With HISS, we obtain for near-interface oxygen vacancy in a-La2O3/a-HfO2 (distance to interface 1 = 1.3 Å, in a-HfO2, nearest neighbors 3 × Hf, 1 × La) (remark: one site in one model; a metastable level in HSE06; a nearby site is lower; a lower state of another sort isn't counted; includes a wider rearrangement of the stack; the same calculation in HSE06 missed its lab check) a Fermi level above the amorphous La2O3 VBM at which charge states +1 and 0 have equal formation energy of 3.94 eV.
With TASK, we obtain for H_i near the a-La2O3/a-SiO2 interface (charge-dependent bonding (+2: 1 La + 1 O, -1: 4 La), 5.5 Å within a-La2O3 from interface 1) (remark: one site in one model; one charge is only metastable; the glass itself may hold the carrier; includes a wider rearrangement of the stack; not converged with the cell's size; its depth differs with its charge; the same calculation in HSE06 missed its lab check) a Fermi level above the amorphous La2O3 VBM at which charge states +2 and +1 have equal formation energy of -0.22 eV.